First-principles data

Formula, Space group, Case, Method, Remark, Result
(11-20) TaW2MoP4 surface, #187, 4.8 Å thick film, r2SCAN+SOC, -, work function 4.59 eV
In12GaSn3, #123, "neutral missing In atom (site 5 of 5), supercell size: 32 atoms, reference: pure elements", r2SCAN, -, formation energy 0.07 eV
VAu, #11, -, PET-OMat-S (machine-learned potential), without LO-TO splitting, highest zone-center phonon frequency 265 cm-1
β-PbO2, P42/mnm, "(110) surface, 14.1 Å film", HSEsol, -, computed smallest direct gap 0.707 eV
(100) Pd4AuSn surface, #12, 12.5 Å thick film, PBEsol, -, work function 4.57 eV
KRbMnF5, #47, -, LDA+U, -, volume 16.2 Å³/atom
LiBi3O4At2, #5, "Cl incorporated on the O sublattice, 1/12 substitution", r2SCAN, doubtful, substitution energy 2.50 eV
silver selenate (Ag2SeO4), #70, "(001) face, 15.7 Å thick film", HISS, doubtful: it includes the strain energy of another functional's geometry, surface energy 0.32 J/m2